Computed values

Compound & Symmetry & Case & Method & Remark & Surface energy γ [J/m^2] & experimental value \\
\hline
(010)-oriented ordered InP0.6As0.4 surface & Cm & film thickness 8.6 Å & PBE & - & 0.5 & - \\
(001)-oriented Ni surface & Fm-3m & film thickness 10.6 Å & MEAM (force field) & - & 1.9 & Ni (Fm-3m): mean surface energy = 2.385 J/m² (high temperature, printed temperature unit doubtful) \\
(010)-oriented orthorhombic Ca2Ge surface & - & film thickness 7.2 Å & PET-OMat-S (machine-learned potential) & - & 0.7 & - \\
(001)-oriented S-phase MgCuAl2 surface & - & film thickness 14.1 Å & PBEsol & - & 1.6 & - \\
bcc Fe & Im-3m & (001) surface, 12.6 Å film & MEAM (force field) & - & 2.5 & Fe (Im-3m): mean surface energy = 1.95 J/m² (in ultra high vacuum or helium) \\
SrHfZn2 & P4/mmm & (110) surface, 4.9 Å film & MACE-MPA-0 (machine-learned potential) & - & 0.8 & - \\
(11-20)-oriented w-InN surface & - & film thickness 9.0 Å & PET-OMAD-S (machine-learned potential) & - & 1.4 & - \\
scandium oxide Sc2O3 & R-3c & (0001) surface plane, film thickness 7.2 Å & PET-OMat-S+D3(BJ) (machine-learned potential) & - & 1.6 & - \\
LuGa3 & Pm-3m & (111) surface, 9.6 Å film & r2SCAN & - & 1.0 & - \\
Fe-Pt-Ni compound FePt2Ni & Pmmm & (110) surface plane, film thickness 6.5 Å & EAM (force field) & - & 2.4 & - \\
In2PAs & I-42d & (110) surface, 12.9 Å film & PBEsol & doubtful: it includes the strain energy of another functional's geometry & 0.6 & - \\
Co-Ag compound CoAg & P-6m2 & (11-20) surface plane, film thickness 6.7 Å & MACE-MPA-0 (machine-learned potential) & - & 0.9 & - \\
AgCu2Cl3 & I-4m2 & (100) surface, 7.5 Å film & PBEsol & - & 0.0 & - \\
(10-10)-oriented Ti3CN2 surface & P-3m1 & film thickness 10.5 Å & PBE & - & 2.9 & - \\
cadmium manganese sulfide CdMnS2 & Pmn21 & (100) surface plane, film thickness 4.1 Å & SevenNet-l3i5 (machine-learned potential) & - & 0.3 & - \\
(001)-oriented ε-FeSi-type NiSi surface & - & film thickness 4.5 Å & vdW-DF-C09 & doubtful: it includes the strain energy of another functional's geometry & 1.5 & - \\
rutile MoO2 & P42/mnm & (001) surface, 6.7 Å film & PBEsol & - & 1.7 & - \\
(001)-oriented ordered Sn0.5Ge0.5O2 surface & P-421m & film thickness 12.2 Å & PBEsol & - & 2.3 & - \\
NbMoN2 & P-6m2 & (11-20) surface, 8.7 Å film & PET-OMAD-S (machine-learned potential) & - & 2.4 & - \\
(001)-oriented RuSbS surface & P21/c & film thickness 11.5 Å & PBEsol & - & 1.3 & - \\
(110)-oriented CsRbFCl surface & P4mm & film thickness 12.6 Å & LDA & - & 0.1 & - \\
(110)-oriented fcc Al surface & - & film thickness 8.5 Å & PBE+D3(BJ) & - & 1.4 & Al (Fm-3m): mean surface energy = 0.98 J/m² (solid-vapor surface) \\
gold copper antimonide AuCuSb2 & P-3m1 & (10-10) surface plane, film thickness 3.7 Å & PBE & doubtful: it includes the strain energy of another functional's geometry & 0.2 & - \\
Ni-Pt compound NiPt & P-6m2 & (11-20) surface plane, film thickness 6.7 Å & r2SCAN & doubtful: it includes the strain energy of another functional's geometry & 2.0 & - \\